{"compound": "CdCuO2", "space_group": "No. 123", "method": "DFT-PBE", "elastic modulus C13 [GPa]": 56.94, "elastic modulus C33 [GPa]": 177.4, "elastic modulus C44 [GPa]": 20.70, "Poisson's ratio (Hill)": 0.344, "longitudinal sound speed in the polycrystalline material [km s⁻¹]": 5.252, "transverse wave speed cT in a polycrystalline solid [km s⁻¹]": 2.561}
{"compound": "Fe2GeN4", "space_group": "No. 227", "method": "optB88-vdW", "theoretical band gap [eV]": 0.0}
{"compound": "Rb3Sb2Cl9", "space_group": "P321", "system": "on the lattice of Cs3Sb2Cl9", "method": "PBE0@PBE", "theoretical band gap [eV]": 3.7}
{"compound": "Ba3NiV2O9", "space_group": "No. 194", "method": "PBE+U", "maximum site-projected spin moment [μ_B]": 1.790}
{"compound": "RbF", "space_group": "No. 216", "method": "DFT (r2SCAN)", "Hill shear modulus [GPa]": 1.89, "Young's modulus E in the Hill approximation [GPa]": 5.48, "relative energy (rocksalt phase = 0) [meV per atom]": 121.6, "Poisson's ratio (Hill)": 0.454, "measured": "RbF (Fm-3m): shear modulus = 12.7 GPa; RbF (NaCl structure, Fm-3m): Young's modulus = 33.35 GPa (polycrystal, 298 K, Voigt-Reuss-Hill average of single-crystal constants, from single-crystal elastic constants), Poisson's ratio = 0.299 (polycrystal, 298 K, Voigt-Reuss-Hill average of single-crystal constants, from single-crystal elastic constants)"}
{"compound": "GaBi", "space_group": "No. 129", "method": "DFT-PBE", "ΔEf [eV/atom]": 0.0}
{"compound": "Au2AgIn", "space_group": "No. 25", "method": "DFT-PBEsol", "electronic density of states near the Fermi level (within about 0.2 eV) [states/eV per atom]": 0.263, "avg. Fermi velocity vF [10⁵ m/s]": 11.53}
{"compound": "Sc4Fe2InAl", "space_group": "No. 47", "method": "DFT-PBE", "V/N [A^3/atom]": 18}